| formula | symmetry | system | method | remark | result |
|---|---|---|---|---|---|
| Mg2VO3 | C2/m | - | HISS | - | highest spin moment of any atom 2.402 Bohr magnetons |
| monoclinic Sb2RuFeO6 | Cm | - | HSEsol | - | highest spin moment of any atom 4.206 Bohr magnetons |
| hexagonal Mn3Se4 | P6_3/m | - | HSE06 | - | highest spin moment of any atom 4.103 Bohr magnetons |
| monoclinic Ti5CrN6 | C2/m | - | HSEsol | not the ground state | highest spin moment of any atom 2.381 Bohr magnetons |
| orthorhombic CdMnOS | Pmmn | up-down-up-down spin configuration | LDA | - | highest spin moment of any atom 3.222 Bohr magnetons |
| rhombohedral Mg2In3MnS8 | R-3m | 1.5 GPa | HSE06 | - | highest spin moment of any atom 4.167 Bohr magnetons |
| tetragonal KGdRu2O6 | P4/mmm | at the lattice parameters of KLaRu2O6 | LAK | doubtful | highest spin moment of any atom 6.715 Bohr magnetons |
| hexagonal Hf6MnAsP | P-6 | AFM, alternating (10-11) planes | PBEsol | doubtful | highest spin moment of any atom 0.000 Bohr magnetons; energy relative to the FM-initialized state 18.89 meV per Mn atom |
| CrTi2SiC4 | P3m1 | on the lattice of WTi2SiC4 | HSE06 | - | highest spin moment of any atom 2.420 Bohr magnetons |
| monoclinic cobalt metaborate | C2/c | spiral order, spins rotating in 90° steps | PBEsol | - | highest spin moment of any atom 2.526 Bohr magnetons; energy referenced to the solution from a parallel initial spin alignment 129.5 meV per Co atom |
| triclinic TlFeSi3O8 | P-1 | - | r2SCAN | - | highest spin moment of any atom 4.090 Bohr magnetons |
| rhombohedral ScVB2O6 | R-3 | - | AK13 | - | highest spin moment of any atom 1.969 Bohr magnetons |
| tetragonal Cu2MnCl4 | I-4 | - | LDA+U | - | highest spin moment of any atom 4.533 Bohr magnetons |
| rhombohedral Ni2ZrSnO6 | R3 | AFM, alternating (0001) planes | SCAN | - | highest spin moment of any atom 1.636 Bohr magnetons |
| BaCaMnO4 | I4mm | +1.5% uniaxial strain along [001], other dimensions held | PBEsol | - | highest spin moment of any atom 2.368 Bohr magnetons; ΔE vs. the undeformed cell 1.007 meV per atom; σ_uniaxial (tensile > 0) 1.579 GPa |
| tetragonal ScAgCu2F8 | I-4 | biaxially strained by +2.4% in the (001) plane | HSE06 | - | highest spin moment of any atom 0.847 Bohr magnetons; ΔE vs. the undeformed cell 6.383 meV per atom; mean in-plane stress σ∥ (positive = tensile) 3.384 GPa |
| orthorhombic NaMnSnO4 | Cmcm | - | r2SCAN | - | highest spin moment of any atom 3.770 Bohr magnetons |
| rhombohedral CaBi3Fe3TiO12 | R3 | - | HSE06 | - | highest spin moment of any atom 4.146 Bohr magnetons |
| tetragonal Rb2BaIrO4 | I-4m2 | at the lattice parameters of K2BaIrO4 | r2SCAN | - | highest spin moment of any atom 1.658 Bohr magnetons |
| orthorhombic CrAsSe | Pca2_1 | moments aligned ↑↑↓↓ | LDA+U | - | highest spin moment of any atom 3.032 Bohr magnetons; total energy with respect to the solution started from parallel spins 44.96 meV per Cr atom |
| MnPdSeS3 | Cm | - | LDA | - | highest spin moment of any atom 2.643 Bohr magnetons |
| trigonal GeIrF6 | P-3 | - | PBEsol | - | highest spin moment of any atom 0.239 Bohr magnetons |
| tetragonal AgTlCoCl4 | I-4 | up-up-down spin configuration | PBEsol+U | - | highest spin moment of any atom 2.540 Bohr magnetons; energy referenced to the solution from a parallel initial spin alignment 0.312 meV per Co atom |
| trigonal Li14Mn2O9 | P-3 | biaxially strained by +2% in the (0001) plane | r2SCAN+rVV10 | - | highest spin moment of any atom 3.981 Bohr magnetons; ΔE vs. the undeformed cell 3.326 meV per atom; mean in-plane stress σ∥ (positive = tensile) 2.824 GPa |